crystal & case & functional & remark & result \\
\hline
non-crystalline Si₃N₄ with 4.3 surface NH₂ and 4.3 surface NH per square nanometer & reaction WF6 → WF5* + F* at a full inhibitor layer of acetylacetone (enol) (bound by Hacac + NH2* → C5H7O2* + NH3; 3.4 per nm²), less one molecule per cell,, 1.16 nm² slab cell, gas phase at 10 Pa & transition-state theory on HSE06-D3(BJ)//r2SCAN+rVV10 & not checked against measurements; an unconfirmed saddle; its edge-sharing tetrahedra may be unusually reactive; one patch of a glass that a learned potential made; the slab has a lower form; with estimated vibrations & base-10 logarithm of the unimolecular rate constant from the adsorbed state in s⁻¹ at 400 °C -0.2 \\
a-SiO₂ slab with 4.1 surface OH per nm² & reaction O-[C3H9Si]* + Ru(dmpd)2 → O-Ru(dmpd)* + [C3H9Si]dmpd (Ru(dmpd)2 = bis(2,4-dimethylpentadienyl)ruthenium) at a full inhibitor layer of (dimethylamino)trimethylsilane (bound by SiMe3(NMe2) + H* → SiC3H9* + C2H7N; 2.8 per nm²), 1.45 nm² slab cell, gas phase at 10 Pa & transition-state theory on rev-vdW-DF2//r2SCAN+rVV10 & not checked against measurements; from a constrained structure, not a true saddle; one patch of a glass that a learned potential made; the slab has a lower form; with estimated vibrations & base-10 logarithm of the unimolecular rate constant from the adsorbed state in s⁻¹ at 250 °C -32.7 \\
a-HfO₂ slab with 6.7 surface OH per nm² & reaction O-[C3H9Si]* + Hf(NEtMe)4 → O-Hf(NEtMe)3* + [C3H9Si]NEtMe (Hf(NEtMe)4 = tetrakis(ethylmethylamido)hafnium) at a full inhibitor layer of (dimethylamino)trimethylsilane (bound by SiMe3(NMe2) + H* → SiC3H9* + C2H7N; 2.5 per nm²), 1.19 nm² slab cell, gas phase at 10 Pa & transition-state theory on rev-vdW-DF2//r2SCAN+rVV10 & not checked against measurements; one patch of a glass that a learned potential made; with estimated vibrations & base-10 logarithm of the unimolecular rate constant from the adsorbed state in s⁻¹ at 250 °C -18.8 \\
clean Ru(0001) & reaction [C4H7O2]* + Hf(NMe2)4 → NMe2* + [C4H7O2]Hf(NMe2)3* (Hf(NMe2)4 = tetrakis(dimethylamido)hafnium) at a full inhibitor layer of butanoic acid (bound by nPrCOOH → C4H7O2* + ½ H2; 6.3 per nm²), less one molecule per cell,, 1.57 nm² slab cell, gas phase at 10 Pa & transition-state theory on optB88-vdW//r2SCAN+rVV10 & not checked against measurements; from a constrained structure, not a true saddle; with estimated vibrations & base-10 logarithm of the unimolecular rate constant from the adsorbed state in s⁻¹ at 250 °C -48.0 \\
clean (100)-oriented TiN surface & reaction aniline → NHPh* + H* (by N-H scission, with the H going to the surface's N), 1.16 nm² slab cell, gas phase at 10 Pa & transition-state theory on rev-vdW-DF2//r2SCAN+rVV10 & this method missed its lab check on sticking probabilities; with estimated vibrations & base-10 logarithm of the unimolecular rate constant from the adsorbed state in s⁻¹ at 250 °C 5.8 \\
a-Al₂O₃ slab with 7.2 surface OH per nm² & reaction [C2F3O2]* + MoO2Cl2 → Cl* + [C2F3O2]MoO2Cl* at a full inhibitor layer of CF3COOH (bound by CF3COOH + OH* → C2O2F3* + H2O; 3.6 per nm²), 1.11 nm² slab cell, gas phase at 10 Pa & transition-state theory on HSE06-D3(BJ)//r2SCAN+rVV10 & not checked against measurements; one patch of a glass that a learned potential made; the slab has a lower form; with estimated vibrations & base-10 logarithm of the unimolecular rate constant from the adsorbed state in s⁻¹ at 400 °C 1.8 \\
clean W(110) & reaction HfCl4 → HfCl3* + Cl* at a full inhibitor layer of butylamine (bound by BuNH2 → C4H10N* + ½ H2; 6.1 per nm²), less one molecule per cell,, 1.48 nm² slab cell, gas phase at 10 Pa & transition-state theory on optB88-vdW//r2SCAN+rVV10 & not checked against measurements; from a constrained structure, not a true saddle; the inhibitors move aside, over an unknown barrier; the top may be a constrained point on the way into the layer; with estimated vibrations & base-10 logarithm of the unimolecular rate constant from the adsorbed state in s⁻¹ at 250 °C -8.9 \\